Simulation summary

Co2C in Pnnm was studied in AM05, where its density of states within about 0.2 eV of the Fermi level equals 0.948 states/eV per atom.
Within r2SCAN, tetragonal ZrIrNiSi2 in I-4m2, no. 119 (in the ZrCoNiSi2 lattice) is found to have a mean distance to the nearest neighbour of 2.370 Å and a mean distance from the Ir site to its 4 nearest neighbours of 2.284 Å.
Ba4ZnCd in Cmmm (-3% biaxial strain in the (001) plane) was studied in r2SCAN, where its longest distance from Ba to its first shell of neighbours equals 4.196 Å and its strain normal to the (001) plane equals 1.575 %.
Within PBEsol+D4, tetragonal Na2ZnSiSe4 in I-42m, no. 121 is found to have a lowest optical phonon at the zone centre (negative if imaginary) of 75.40 cm⁻¹, a mean electronic relative permittivity of 6.621, a long-wavelength refractive index (mean over directions) of 2.573 and a birefringence (extraordinary less ordinary index) of 0.347.
Within HSE12, tetragonal La2NiO2 in I4/mmm, no. 139 is found to have a net magnetic moment of 0.2 μB/atom.
Within WC, tetragonal ordered Mg0.5Zn0.5Se in P-4m2, no. 115 (ε_biax = +1.5% in the (001) plane) is found to have an energy relative to the unstrained cell of 1.874 meV/atom and a mean in-plane stress, positive in tension of 0.789 GPa.
Mg3In2Se6 in R3 was studied in PBEsol, where its elastic constant C44 equals 13.17 GPa, its highest zone-centre vibration of the computed cell equals 327.8 cm⁻¹, its Poisson's ratio (Hill average) equals 0.305, its longitudinal speed of sound in a polycrystal equals 3.365 km/s, its transverse speed of sound in a polycrystal equals 1.781 km/s and its elastic Debye temperature equals 196.2 K.
Within PBEsol, rhombohedral ordered In0.4Al0.6As0.4Sb0.6 in R3m, no. 160 is found to have a bulk modulus of 54 GPa.